Simulation summary

Calculations on the band of the O-H stretch of hydrogen-bonded OH bonded to Si (one mode per cell) at the reacting site after the step O-H* + O-SiCl3* → (O)2SiCl2* + HCl (earlier: SiCl4 binds at O-H and loses Cl as HCl) on amorphous SiO2 surface with 4.1 OH groups per nm² (slab model with a cell area of 1.5 nm²) with r2SCAN+rVV10 (remark: such values missed their lab check in r2SCAN+rVV10; one small patch, and a learned potential made the glass; the product may have lower forms) yield a harmonic frequency of 3693 cm⁻¹ and a harmonic frequency with H replaced by D of 2690 cm⁻¹.
With DFT (PBEsol), we obtain for the band of the antisymmetric Si-Cl stretch of Cl bonded to Si (one mode per cell) at the reacting site after the step SiCl2(g) → SiCl2* (at the two atoms of one dimer (bare Ge and bare Ge)) on Si(001)-(2×1):H surface (termination intact outside the sites involved) (slab model with a cell area of 2.4 nm²) (remark: the product may have lower forms) a harmonic frequency of 555 cm⁻¹.